* CuPt$_{2}$Si [C2/m]: HSE (remark: doubtful: it includes the strain energy of another functional's geometry) formation energy -0.5 eV/atom
* Ba$_{4}$Sr$_{2}$Se$_{3}$Te$_{3}$ [P-1]: DSH computed band gap 3.0 eV
* ZrIrCu [Cmcm]: HSE bulk modulus 182 GPa
* hexagonal gadolinium sesquioxide: HISS largest spin moment on one atom 6.917 μB
* Ni$_{5}$SiP [P4/mmm]: MACE-MPA-0 (machine-learned potential) formation energy -0.5 eV/atom
* GaIn3As4 [P2/m]: r²SCAN formation energy -0.1 eV/atom
* HfCo$_{2}$Ag [P4/mmm]: GGA-PBEsol net magnetic moment 0.2 μB/atom
* KAcPb2Se4 [I4/mmm]: r²SCAN (remark: without LO-TO splitting) highest zone-center phonon frequency 191 cm-1
* TiRuAl$_{2}$ [Fm-3m], on the lattice of TiAgAl2: GGA-PBEsol density of states within about 0.2 eV of the Fermi level 1.173 states/eV per atom, mean Fermi velocity 2.299 10⁵ m/s, spin polarisation near the Fermi level 56.05 %, largest spin moment on one atom 0.391 μB
* Mg$_{2}$Zr$_{2}$Al [I4/mmm]: GGA-PBEsol formation energy -0.2 eV/atom
* Li$_{2}$HfI$_{6}$ [P-31m]: DD-r2SCANH computed smallest direct gap 3.986 eV
* Ga$_{2}$AlP$_{2}$As [Imm2]: mBEEF hole mass (harmonic mean over directions) 0.251 m_e
* HfRuI$_{6}$ [P-31m]: LDA lowest optical phonon at the zone centre (negative if imaginary) -52.73 cm⁻¹
* Cs$_{2}$RbGaF$_{6}$ [R-3]: GGA-PBEsol mean electron effective mass 0.45 m_e
* Sc$_{3}$S$_{4}$ [I4/mmm]: GGA-PBEsol (remark: without LO-TO splitting) highest zone-center phonon frequency 327 cm-1
* InGeS [P4/nmm], on the lattice of YGeS: GGA-PBEsol mean distance to the nearest neighbour 2.681 Å, mean distance from the In site to its 9 nearest neighbours 2.961 Å